DFT (PBE) gives cubic Co3O4 (-4.5% biaxial strain parallel to (001)) a net magnetization of 0.00 μ_B/atom.
r2SCAN meta-GGA gives rhombohedral BiFeO3 (R3c) (+1% biaxial strain parallel to (10-10)) a net magnetization of 0.86 μ_B/atom. As measured, BiFeO3 (perovskite) has a saturation moment per atom of 0.01 μB (in a saturating field, 5 K, weak ferromagnetism of canted antiferromagnet, epitaxial film, SQUID magnetometry).